DFT results

Crystal	Case	Method	Remark	¹⁷O quadrupole coupling constant (C_Q) [MHz]	Electric field gradient asymmetry parameter
low-density amorphous InGaZnO4 (5.24 g/cm³)	O atom (bonded to 1 In and 2 Zn at 1.86 to 2.05 Å), pristine, quenched model 8	DFT (r2SCAN)	such values missed their lab check; a learned potential made the glass	5.27	0.44